| Formula | Space group | Case | Functional | Result |
|---|---|---|---|---|
| RhCo₂ | P4/nmm | - | HSE06 | calculated energy gap 0.00 eV |
| La₃RuTe(010) surface | C2/m | 6.5 Å thin film | HSE06 | electron work function 2.72 eV |